Computed values

rhombohedral Sr9Ir5O24 (#167); r2SCAN; density: 6.74 g/cm³; energy above competing phases: 23 meV/atom; cohesive energy: 5.14 eV/atom
NiCu2Al3 (R-3m); r2SCAN; density: 5.66 g/cm³; energy above competing phases: 25 meV/atom; cohesive energy: 4.26 eV/atom; states at Fermi level: 0.21 per eV per atom
Li18BeZn5P3 (P31m); PBEsol; density: 2.54 g/cm³; energy above competing phases: 28 meV/atom; states at Fermi level: 0.16 per eV per atom
cubic Ta4C3N (#221); PBEsol; density: 14.84 g/cm³; energy above competing phases: 59 meV/atom; states at Fermi level: 0.34 per eV per atom
GaSiS (R-3m); r2SCAN+rVV10; density: 3.37 g/cm³; energy above competing phases: 27 meV/atom; cohesive energy: 4.13 eV/atom
PtGaSe3 (P-3m1); rev-vdW-DF2; density: 7.13 g/cm³; energy above competing phases: 37 meV/atom
monoclinic SbAsO3 (#14); r2SCAN+rVV10; density: 4.83 g/cm³; energy above competing phases: 42 meV/atom; cohesive energy: 4.23 eV/atom
monoclinic Hf2N3H2 (#12); r2SCAN+D4; density: 9.71 g/cm³; energy above competing phases: 156 meV/atom; states at Fermi level: 0.13 per eV per atom
trigonal In18RuMoReO36 (#143); HSEsol; density: 7.40 g/cm³; energy above competing phases: 28 meV/atom
monoclinic Bi2Zn13SnO8F24 (#10); r2SCAN+rVV10; density: 5.83 g/cm³; energy above competing phases: 43 meV/atom; cohesive energy: 3.83 eV/atom
tetragonal CaMgSi (#129); vdW-DF-cx; density: 2.23 g/cm³; states at Fermi level: 0.052 per eV per atom
orthorhombic CaTa2O4 (#57); r2SCAN; density: 8.84 g/cm³; energy above competing phases: 54 meV/atom; cohesive energy: 7.05 eV/atom
Sr7CrTa4V4O24 (Pc); r2SCAN+U; density: 6.56 g/cm³; energy above competing phases: 35 meV/atom
BaIrO3 (Pnma); r2SCAN; density: 8.43 g/cm³; energy above competing phases: -4 meV/atom; cohesive energy: 5.36 eV/atom; states at Fermi level: 0.49 per eV per atom [measured: BaIrO3 (5H, C2/m): density 9.08 g/cm³ (crystallographic density)]
orthorhombic Lu2S3 (#60); r2SCAN+rVV10; density: 6.56 g/cm³; cohesive energy: 5.98 eV/atom [measured: Lu2S3 (corundum, R-3c): density 6.26 g/cm³]
monoclinic Al7BN8 (#8); r2SCAN; density: 3.30 g/cm³; energy above competing phases: 136 meV/atom; cohesive energy: 5.82 eV/atom
rhombohedral Zr19O4N17 (#160); r2SCAN; density: 6.87 g/cm³; energy above competing phases: 66 meV/atom; cohesive energy: 7.18 eV/atom; states at Fermi level: 0.12 per eV per atom
hexagonal Fe6Ga2B (#189); r2SCAN; density: 7.73 g/cm³; energy above competing phases: 21 meV/atom; cohesive energy: 4.57 eV/atom; states at Fermi level: 0.64 per eV per atom
trigonal KZr2ON2 (#156); r2SCAN; density: 5.31 g/cm³; cohesive energy: 6.08 eV/atom; states at Fermi level: 0.242 per eV per atom
trigonal MgZn5O6 (#157); r2SCAN; density: 5.24 g/cm³; energy above competing phases: 16 meV/atom; cohesive energy: 4.02 eV/atom
ThV2O7 (Pmmn); r2SCAN+U; density: 4.21 g/cm³; energy above competing phases: 40 meV/atom [measured: ThV2O7 (α): density 4.6 g/cm³]
TbIrGa (Pnma); r2SCAN; density: 12.28 g/cm³; energy above competing phases: -26 meV/atom; states at Fermi level: 0.54 per eV per atom
orthorhombic TiPd (#62); r2SCAN; density: 8.22 g/cm³; energy above competing phases: 33 meV/atom; cohesive energy: 4.91 eV/atom; states at Fermi level: 0.70 per eV per atom
trigonal HgZn3Te4 (#156); r2SCAN+rVV10; density: 6.34 g/cm³; energy above competing phases: 22 meV/atom; cohesive energy: 2.39 eV/atom
cubic Ru2ZnSi (#225); r2SCAN; density: 9.65 g/cm³; energy above competing phases: 39 meV/atom; cohesive energy: 5.05 eV/atom; states at Fermi level: 0.82 per eV per atom
Li6Co7 (P6/m); r2SCAN; density: 4.68 g/cm³; energy above competing phases: 225 meV/atom; cohesive energy: 3.05 eV/atom; states at Fermi level: 0.47 per eV per atom
La3BiO2S4 (P21/m); r2SCAN+rVV10; density: 5.49 g/cm³; energy above competing phases: 71 meV/atom; cohesive energy: 5.74 eV/atom
hexagonal HfNi4Cu (#186); r2SCAN; density: 10.78 g/cm³; energy above competing phases: 34 meV/atom; cohesive energy: 5.12 eV/atom; states at Fermi level: 0.77 per eV per atom
hexagonal YAs (#194); r2SCAN+rVV10; density: 4.55 g/cm³; energy above competing phases: 280 meV/atom; cohesive energy: 5.25 eV/atom; states at Fermi level: 0.02 per eV per atom [measured: YAs (Fm-3m): density 5.59 g/cm³ (298 K), cohesive energy 1043 kJ/mol (heats of formation)]
tetragonal NbNi2Si2 (#139); r2SCAN; density: 6.94 g/cm³; energy above competing phases: 43 meV/atom; cohesive energy: 5.61 eV/atom; states at Fermi level: 0.50 per eV per atom
rhombohedral NaSr3SbO6 (#167); r2SCAN; density: 5.23 g/cm³; energy above competing phases: -73 meV/atom; cohesive energy: 4.95 eV/atom
orthorhombic Cs4In3AlSi2P8 (#16); r2SCAN+rVV10; density: 4.01 g/cm³; energy above competing phases: 4 meV/atom; cohesive energy: 3.48 eV/atom